Computed values

| formula | symmetry | system | method | remark | result |
|---|---|---|---|---|---|
| PdNiF₆ (palladium nickel fluoride) | #148 | (112̄0) surface, 7.4 Å film | GGA-PBEsol | - | E_vac − E_CBM 7.50 eV |
| InGa₃Te₁₀ (indium gallium telluride) | #8 | - | TPSSh | - | calculated band gap E_g 1.24 eV |
| Ga₃NPAs | #156 | neutral interstitial H, 48-atom cell | GGA-PBEsol | doubtful: the moment doesn't fit the electron count, so bands are partly filled on this k-mesh | net spin magnetisation per cell 0.615 Bohr magnetons; maximum spin magnetic moment on a single atom 0.033 Bohr magnetons |
| (001) InSeO₃F surface | #2 | 13.1 Å film | HSE | - | E_vac − E_CBM 3.34 eV |
| Hf₄InC₂Sb | #187 | - | HSE | - | calculated band gap E_g 0.00 eV |
| intermetallic Sc₅Pt₄Sn | #123 | - | HSE | doubtful: it includes the strain energy of another functional's geometry | formation energy from the elements -1.22 eV atom⁻¹ |
| CsKPdH2 | I4mm | (110) surface, 9.0 Å film | TPSS | doubtful: it includes the strain energy of another functional's geometry | γ_surf 0.14 J/m² |
| HfW₃Mo₄N₈ (hafnium tungsten molybdenum nitride) | #6 | Se substitutional on N (site 2 of 8), 1 in 16 | HSE | doubtful: it includes the strain energy of another functional's geometry | ΔE_sub 3.60 eV |
| intermetallic V₃WRu₂ | #65 | - | PET-OMat-S (machine-learned potential) | - | bulk elastic modulus 236 GPa |
| VMo₂TaS₈ (vanadium molybdenum tantalum sulfide) | #25 | Bi substitutional on Mo (site 2 of 2), 1 in 4 | DFT-LDA | - | near-Fermi-level density of states (DOS, window half-width ≈ 0.4 eV) 0.462 states/eV per atom |
| BaPd₄SnP₂ (barium palladium tin phosphide) | #123 | neutral Pd vacancy defect, 32-atom cell | r2SCAN+SOC | - | near-Fermi-level density of states (DOS, window half-width ≈ 0.4 eV) 0.523 states/eV per atom |
| MgSbSe2I | C2/m | (100) surface, 6.6 Å film | DFT-LDA | - | valence band maximum below the vacuum level 5.56 eV |
| Rb2KInF6 | I4/m | Pb substituting for In, 1 in 4 | r²SCAN | doubtful | calculated maximum bandgap in the neighbourhood of the Fermi energy 2.881 eV |
| YNbO4 | P2/c | neutral Nb interstitial, 24-atom cell | r2SCAN+rVV10 | - | net spin magnetisation per cell 1 Bohr magnetons; maximum spin magnetic moment on a single atom 0.231 Bohr magnetons |
| intermetallic Ru₂Al₃ | #139 | Sb substitutional on Ru, 1 in 10 | r²SCAN | doubtful: the average over energy may be far from the value at the Fermi level itself, and can even change the other way | near-Fermi-level density of states (DOS, window half-width ≈ 0.4 eV) 0.276 states/eV per atom |
| intermetallic Nb₅Mo₃ | #123 | neutral Mo vacancy defect (site 2 of 2), 32-atom cell | r²SCAN | - | near-Fermi-level density of states (DOS, window half-width ≈ 0.4 eV) 0.860 states/eV per atom |
| KAgReBr3Cl3 | P1 | - | MACE-MPA-0 (machine-learned potential) | doubtful: it relaxed to a cell whose proportions differ from the given one's by over 8% | transverse wave speed c_T in a polycrystalline solid 1.017 km/s; Debye temperature Θ_D from the average sound velocity 105.4 K |
| SrMg₆Ge₂ (strontium magnesium germanide) | #123 | Zn substitutional on Ge, 1 in 8 | HSE | - | near-Fermi-level density of states (DOS, window half-width ≈ 0.4 eV) 0.283 states/eV per atom |
| (100) intermetallic Mg₄PdAl surface | #97 | 13.4 Å film | r2SCAN+rVV10 | - | vacuum work function 3.59 eV |
| intermetallic YCu₄Ga | #65 | neutral Y interstitial, 36-atom cell | HSEsol | - | near-Fermi-level density of states (DOS, window half-width ≈ 0.4 eV) 0.342 states/eV per atom |
| La₃NPBi | #11 | neutral La vacancy defect (5-fold site), 24-atom cell, from the pure elements | DFT-LDA | doubtful: it includes the strain energy of another functional's geometry | energy of formation 5.05 eV |
| B₇P₄AsSb₂ | #8 | neutral P vacancy defect (site 2 of 4), 28-atom cell | HSE | doubtful: the cell, or its vacuum, may be too small for this result | calculated maximum bandgap in the neighbourhood of the Fermi energy 0.400 eV |
| Rb₄Li₄SeSTe₂ | #107 | - | HSE | - | calculated band gap E_g 3.24 eV |
| Cs₂NaTiCl₆ (cesium sodium titanium chloride) | - | thin (110)-oriented layer, about 11 Å thick, with Br for the outermost Cl | GGA-PBEsol | - | average nearest-neighbor distance 2.684 angstrom; thickness between the outermost atoms 10.88 angstrom; distance from a substituent to the closest unsubstituted atom of the slab 2.464 angstrom |